Calculated properties

cubic Cu in No. 225, complex of an interstitial O atom and a substitutional P_Cu defect, separated by 3.24 Å, 3 host atoms adjacent to both, 6 Cu around O, 108-site supercell by PBEsol on rescaled r2SCAN geometries (remark: not checked against measurements; may not be converged with the k-mesh) → E_bind (> 0 attractive, < 0 repulsive) -0.012 eV